- rutile-type TiO2, (110) film strained 50% of the way to the lattice of WO2, space group Imma, the ideal rutile cell's axes a ≤ b: PBEsol on r2SCAN+rVV10 geometries (remark: this method missed its lab check) ion-clamped dielectric constant in the a direction 6.76, ε∞ along b 6.76, high-frequency relative permittivity parallel to the c axis 8.50
- a (001) superlattice of rock-salt SrO and BaO, 2 and 2 cation planes in turn, stress-free, space group P4/nmm, pseudocubic axes a ≤ b: PBEsol on r2SCAN+rVV10 geometries (remark: this method missed its lab check) ion-clamped dielectric constant in the a direction 4.12, ε∞ along b 4.12, high-frequency relative permittivity parallel to the c axis 4.07
- rutile TiO2 supercell (8 formula units) containing 1 oxygen vacancy and 1 Pb substituting for Ti, lowest arrangement found, stress-free, space group Cm, the ideal rutile cell's axes a ≤ b: DFT (LDA) (remark: the same calculation in PBEsol on the r2SCAN+rVV10 structure missed its lab check; the rutile cell is partly reconstructed) ion-clamped dielectric constant in the a direction 6.82, ε∞ along b 6.82, high-frequency relative permittivity parallel to the c axis 7.47
- zirconium-alloyed rutile TiO2 containing 1 Zr in place of Ti per 8 formula units, (110) film clamped to the lattice of SnO2, space group Cm, the ideal rutile cell's axes a ≤ b: DFT (LDA) (remark: the same calculation in PBEsol on the r2SCAN+rVV10 structure missed its lab check; functionals give different space groups; for one orientation of the dopants) ion-clamped dielectric constant in the a direction 6.56, ε∞ along b 6.56, high-frequency relative permittivity parallel to the c axis 7.22
- a (001) superlattice of anatase TiO2 and SnO2, 2 and 2 cation planes in turn, stress-free, space group Pmma, the ideal anatase cell's axes a ≤ b: DFT (LDA) (remark: the same calculation in PBEsol on the r2SCAN+rVV10 structure missed its lab check) ion-clamped dielectric constant in the a direction 5.58, ε∞ along b 5.11, high-frequency relative permittivity parallel to the c axis 5.03
- Sc/W co-substituted anatase TiO2 with 2 Sc and 1 W on the Ti sublattice per 8 f.u., lowest arrangement found, stress-free, space group P1, the ideal anatase cell's axes a ≤ b: DFT (PBEsol) (remark: the same calculation in PBEsol on the r2SCAN+rVV10 structure missed its lab check) ion-clamped dielectric constant in the a direction 6.06, ε∞ along b 5.92, high-frequency relative permittivity parallel to the c axis 5.54
- perovskite (SrHfO3)_8 containing 1 Hf-site Y and 1 O-site F, lowest arrangement found, stress-free, space group P1, pseudocubic axes a ≤ b ≤ c: DFT (LDA) (remark: the same calculation in PBEsol on the r2SCAN+rVV10 structure missed its lab check) ion-clamped dielectric constant in the a direction 4.27, ε∞ along b 4.36, high-frequency relative permittivity parallel to the c axis 4.36
- rutile TiO2 with 2 Al for Ti and 1 O vacancy in 8 formula units, lowest arrangement found, (101) film at +1% biaxial strain, space group P1, the ideal rutile cell's axes: PBEsol on r2SCAN+rVV10 geometries (remark: this method missed its lab check) ion-clamped dielectric constant in the a direction 5.49, ε∞ along b 5.51, high-frequency relative permittivity parallel to the c axis 6.49
- anatase cell of 8 TiO2 units in which lanthanum replaces 1 of the titanium atoms and fluorine replaces 1 of the oxygen atoms, lowest arrangement found, stress-free, space group Cm, the ideal anatase cell's axes a ≤ b: r2SCAN+rVV10 (remark: not checked against measurements; functionals give different space groups; from finite fields, so perhaps 2-3% low) ion-clamped dielectric constant in the a direction 5.13, ε∞ along b 5.63, high-frequency relative permittivity parallel to the c axis 5.24
- Ruddlesden-Popper form of Sr4Ti3O10, (001) film at -3% biaxial strain, space group Cmce, the ideal Ruddlesden-Popper cell's axes a ≤ b: DFT (LDA) (remark: the same calculation in PBEsol on the r2SCAN+rVV10 structure missed its lab check; the Ruddlesden-Popper cell can't hold tilts that may lower it) ion-clamped dielectric constant in the a direction 5.85, ε∞ along b 5.85, high-frequency relative permittivity parallel to the c axis 5.45
- perovskite SrTiO3 with 1 Ti replaced by Hf in a supercell of 4 formula units, (111) film clamped to the lattice of SrRuO3, space group P1, pseudocubic axes a ≤ b ≤ c: PBEsol on r2SCAN+rVV10 geometries (remark: this method missed its lab check; for one orientation of the dopants) ion-clamped dielectric constant in the a direction 5.68, ε∞ along b 5.68, high-frequency relative permittivity parallel to the c axis 5.56
- perovskite SrTiO3 with 1 Ba for Sr in 4 formula units, (110) film at +2% biaxial strain, space group Pm, pseudocubic axes a ≤ b: DFT (LDA) (remark: the same calculation in PBEsol on the r2SCAN+rVV10 structure missed its lab check; for one orientation of the dopants) ion-clamped dielectric constant in the a direction 6.19, ε∞ along b 6.19, high-frequency relative permittivity parallel to the c axis 5.81
- rutile-type TiO2, (100) film strained 25% of the way to the lattice of RhO2, space group Pnn2, the ideal rutile cell's axes: DFT (PBEsol) (remark: the same calculation in PBEsol on the r2SCAN+rVV10 structure missed its lab check) ion-clamped dielectric constant in the a direction 7.42, ε∞ along b 7.38, high-frequency relative permittivity parallel to the c axis 8.67
- Ruddlesden-Popper Ba3Hf2O7, (001) film at +2% biaxial strain, space group Cmcm, the ideal Ruddlesden-Popper cell's axes a ≤ b: DFT (LDA) (remark: the same calculation in PBEsol on the r2SCAN+rVV10 structure missed its lab check; functionals give different space groups) ion-clamped dielectric constant in the a direction 4.50, ε∞ along b 4.50, high-frequency relative permittivity parallel to the c axis 4.60
- perovskite-type BaTiO3, (110) film clamped to the lattice of SrRuO3, space group Amm2, pseudocubic axes a ≤ b: DFT (LDA) (remark: the same calculation in PBEsol on the r2SCAN+rVV10 structure missed its lab check) ion-clamped dielectric constant in the a direction 6.29, ε∞ along b 6.29, high-frequency relative permittivity parallel to the c axis 6.60
- rutile-structured TiO2 with Al-for-Ti and F-for-O substitutions (1 and 1, respectively, per 8-f.u. supercell), lowest arrangement found, (110) film at 0% biaxial strain, space group Cm, the ideal rutile cell's axes a ≤ b: DFT (PBEsol) (remark: the same calculation in PBEsol on the r2SCAN+rVV10 structure missed its lab check) ion-clamped dielectric constant in the a direction 6.25, ε∞ along b 6.25, high-frequency relative permittivity parallel to the c axis 7.35